First-principles data

With LDA, we obtain for a Te-for-Se substitution (next to 3 Y) in La₃Y₂Se₆ (C2/m) (1 in 18) (remark: doubtful: it includes the strain energy of another functional's geometry) a substitution energy of 0.80 eV.
With HSE06, we obtain for a neutral S-site vacancy (site 1 of 5) in Pb₃Cd₃S₅Se (P1) (24-atom cell) a calculated widest gap near the Fermi level of 0.771 eV and a calculated gap between filled and empty levels of 0.606 eV.
Calculations on a neutral Pd interstitial in Pd₃Zn₂O₈ (C2/m) (26-atom cell) with r²SCAN yield a largest shift of a host atom of 0.237 Å.
With BEEF-vdW, we obtain for a Ta-for-Mn substitution in MnSn₂ (I4/mcm) (1 in 8) a density of states within about 0.4 eV of the Fermi level of 0.677 states/eV per atom, a spin polarisation near the Fermi level of -19.02 %, a net spin moment of the cell of 17.88 μB and a largest spin moment on one atom of 2.887 μB.
With SevenNet-l3i5 (machine-learned potential), we obtain for neutral antisite Al on the Si sublattice in AgAlSiTe₄ (I4̄) (35-atom cell, from the pure elements) a formation energy of -0.96 eV.
With SevenNet-l3i5 (machine-learned potential), we obtain for neutral antisite Zn on the Zr sublattice (13-fold site) in Zr₄AgZn (P4/mmm) (24-atom cell, from the pure elements) a formation energy of 0.52 eV.
With PBEsol, we obtain for a Hf-for-Zr substitution (site 1 of 2) in ordered Zr₀.₈Ti₀.₂C (C2/m) (1 in 12) a density of states within about 0.4 eV of the Fermi level of 0.168 states/eV per atom.
Calculations on the (100) surface of Ga4P3Sb (I-42m) (8.4 Å film) with HSE06 (remark: doubtful: the cells may differ in a second way, such as a distortion that only some of them made, so their differences needn't come from the stated change) yield an electron affinity of 4.65 eV.
Calculations on a neutral Sr-site vacancy in SrAsH (R3m) (36-atom cell) with r²SCAN yield a mean outward shift of the defect site's first shell of neighbours of -0.479 Å and a largest shift of a host atom of 0.505 Å.
With r²SCAN, we obtain for an As-for-Ge substitution (site 2 of 7) in SnGe₆ (Imm2) (1 in 24) a density of states within about 0.4 eV of the Fermi level of 0.147 states/eV per atom.
Calculations on SnPtGe(110) (F4̄3m) (6.6 Å film) with r²SCAN yield a surface energy of 0.75 J/m2.
With HSE06, we obtain for Co₂Pt₂NiAl (C2/m) a calculated band gap of 0.00 eV.
Calculations on ordered ZnSe₀.₄Te₀.₆ (Imm2) with r²SCAN yield a calculated smallest direct gap of 1.427 eV.
Calculations on a neutral C-site vacancy (site 3 of 4) in Ti₅V₃C₄ (Cm) (36-atom cell) with MS-B86bl yield a density of states within about 0.4 eV of the Fermi level of 0.760 states/eV per atom.
Calculations on a neutral S-site vacancy (next to 6 Y) in Y₄ScS₅ (I4/mmm) (50-atom cell) with r²SCAN+SOC yield a density of states within about 0.4 eV of the Fermi level of 0.471 states/eV per atom.
Calculations on TiRhCuSn (F4̄3m) with HISS+SOC yield a calculated smallest direct gap of 1.582 eV.